DFT results

Within PBEsol ΔSCF on HSE06 geometries, a Si atom (bonded to 2 O at 1.61 to 1.62 Å, 1 Cl at 2.04 Å and 1 Si at 2.36 Å; bonded to the added Cl; 0.8 Å into the Si from the interface) at a regular Si-Si bond with added Cl (charge 0; spin moment 1 μB; 1.0 Å into the Si from the interface) in a stack of model 2 of the SiO2/Si(001) interface (remark: atoms' shifts narrowly missed their lab check; one small model of the interface; the named bond stays whole, and another breaks; the frozen core made Si's shifts 12% too large in test molecules) is found to have an initial-state part of the Si 2p shift (relative to the mean line inside the Si without the defect) of 1.19 eV and a final-state (screening) part of the Si 2p shift (relative to the mean line inside the Si without the defect) of 1.00 eV.